DFT results

formula, system, method, remark, 0 K thermochemical threshold energy [eV]
the gas-phase dissociative electron attachment e⁻ + RhMe(CO)2 → Rh(CO)2⁻ + CH3, -, r2SCAN-D4//ωB97X-D3(BJ), not checked against measurements, -0.03
formation of the RuCl⁺/Cl⁻ ion pair in electron collisions with free RuCl2 molecules, -, ωB97M-V//ωB97X-D3(BJ), not checked against measurements, 8.53
gas-phase dissociative electron attachment e⁻ + MoOCl(NEtMe) → MoCl(NEtMe)⁻ + O, -, B2GP-PLYP-D3(BJ)//ωB97X-D3(BJ), not checked against measurements; a ground state's spin is unsure, 5.77
the gas-phase dissociative electron attachment e⁻ + GeMe3I → GeMe2I + CH3⁻, -, CCSD(T)//ωB97X-D3(BJ), not checked against measurements, 3.33
gas-phase ion-pair formation e⁻ + c-C5HF7 → C5HF6⁺ (SMILES F[C]1C(F)=CC(F)(F)C1(F)F) + F⁻ + e⁻, "parent molecule: 1,3,3,4,4,5,5-heptafluorocyclopentene", PBE0-D3(BJ)//ωB97X-D3(BJ), not checked against measurements, 9.96
gas-phase dissociative electron attachment e⁻ + CuCp(NH3) → Cu(NH3)⁻ + Cp, -, ωB97M-V//ωB97X-D3(BJ), not checked against measurements, 3.02
gas-phase dissociative ionization e⁻ + TaCl2(OMe) → TaCl(OMe)⁺ + Cl + 2 e⁻, -, CCSD(T)//ωB97X-D3(BJ), not checked against measurements, 11.96
gas-phase dissociative ionization e⁻ + IrCp(chd) → Ir(chd)⁺ + Cp + 2 e⁻, "chd: 1,3-cyclohexadiene", B2GP-PLYP-D3(BJ)//ωB97X-D3(BJ), not checked against measurements, 11.68
the gas-phase dissociative electron attachment e⁻ + ZrF2(NH2) → ZrF2 + NH2⁻, -, B2GP-PLYP-D3(BJ)//ωB97X-D3(BJ), not checked against measurements; a ground state's spin is unsure, 3.98
gas-phase ion-pair formation e⁻ + BMe2(SMe) → BMe2⁺ + SMe⁻ + e⁻, -, PBE0-D3(BJ)//ωB97X-D3(BJ), not checked against measurements, 8.84
"dissociative (e,2e) reaction of gas-phase SnI leading to I⁺ and atomic Sn", -, B2GP-PLYP-D3(BJ)//ωB97X-D3(BJ), not checked against measurements; an atom's spin-orbit lowering may be too small, 13.09
formation of the ZrO⁺/H⁻ ion pair in electron collisions with free Zr(O)H molecules, -, B2GP-PLYP-D3(BJ)//ωB97X-D3(BJ), not checked against measurements, 8.95
gas-phase ion-pair formation e⁻ + InH2(NHtBu) → InH2⁻ + NHtBu⁺ (rearranged) + e⁻, -, PBE0-D3(BJ)//ωB97X-D3(BJ), not checked against measurements, 6.51
gas-phase ion-pair formation e⁻ + PhNO2 → Ph⁺ + NO2⁻ + e⁻, parent molecule: nitrobenzene, ωB97M-V//ωB97X-D3(BJ), not checked against measurements, 8.98
the gas-phase dissociative ionization e⁻ + Ru(CO)4(thf) → Ru(CO)3(thf) + CO⁺ + 2 e⁻, thf: tetrahydrofuran, PBE0-D3(BJ)//ωB97X-D3(BJ), not checked against measurements, 15.16
gas-phase ion-pair formation e⁻ + Ir(MeCp)2 → Ir(MeCp)⁺ + MeCp⁻ + e⁻, -, r2SCAN-D4//ωB97X-D3(BJ), not checked against measurements, 9.31